{"compound": "bcc tungsten", "system": "dilute solid solution of barium", "method": "r²SCAN", "remark": "it replaces W", "solution energy relative to the elemental solute [eV]": 7.49, "heat of solution ΔH_sol at the solubility limit [eV]": 7.49, "solute-induced volume change [Å³ per solute atom]": 7.4, "E_bind of the solute with its most strongly bound neighboring vacancy [eV]": 2.44}